Computed values

- SiSn in F-43m: LDA (remark: without LO-TO splitting) top zone-centre optical mode 358 1/cm
- TaTi₃Si₄ in Pmmm: LDA DOS within ~0.2 eV of E_F 0.577 states/eV per atom